First-principles data

| Crystal | Space group | Theory | Remark | Energy relative to the composition-weighted average of HgO and CdO in their Pnma forms [meV per atom] |
|---|---|---|---|---|
| ordered Cd0.25Hg0.75O | #6 | rVV10 | doubtful: the cell and its end members may not have kept one structure | 34.77 |